First-principles data

* bare Si(001)-2×1 surface, reaction SiH3CH3(g) → SiH2CH3* + H* (dissociative adsorption) at neighbouring atoms of two dimers in one row (bare Si and bare Si), lateral cell area of 2.36 nm²: transition-state theory on HSE06-D3(BJ)//r2SCAN+rVV10 (remark: r2SCAN+rVV10 missed its lab check on barriers; a state with two lone dangling bonds may have a lower, spin-polarized form) log10 of the rate constant of crossing the barrier in s⁻¹ (from the adsorbed state, 800 °C) 9.9, log10 of the rate constant of crossing the barrier in s⁻¹ (from the adsorbed state, 1000 °C) 10.3
* amorphous SiO2 surface with an OH density of 4.1 nm⁻², reaction O-Si(nPr)(OMe)2* + H2O → O-Si(nPr)(OH)(OMe)* + MeOH (co-reactant's ligand exchange; following O-H* + Si(nPr)(OMe)3 → O-Si(nPr)(OMe)2* + MeOH; the grafted Si is bonded to one O of the surface), lateral cell area of 1.45 nm²: transition-state theory on HSE06-D3(BJ)//r2SCAN+rVV10 (remark: r2SCAN+rVV10 missed its lab check on barriers; one patch of a glass that a learned potential made) log10 of the rate constant of crossing the barrier in s⁻¹ (from the adsorbed state, 300 °C) 3.2, log10 of the rate constant of crossing the barrier in s⁻¹ (from the adsorbed state, 400 °C) 4.4
* otherwise H-passivated Si(110) surface, reaction SiCl3* + H* → SiCl2* + HCl(g) (elimination from an adsorbed fragment; the group's Cl leaves with the other site's H, and its Si atom bonds to that site) at two bonded surface atoms (Ge-SiCl3 and Ge-H), lateral cell size 1.25 nm²: transition-state theory on HSE06-D3(BJ)//r2SCAN+rVV10 (remark: not checked against measurements; the saddle may be that of another motion) log10 of the rate constant of crossing the barrier in s⁻¹ (400 °C) -4.9, log10 of the rate constant of crossing the barrier in s⁻¹ (600 °C) -0.5, log10 of the rate constant of crossing the barrier in s⁻¹ (800 °C) 2.3, log10 of the rate constant of crossing the barrier in s⁻¹ (1000 °C) 4.2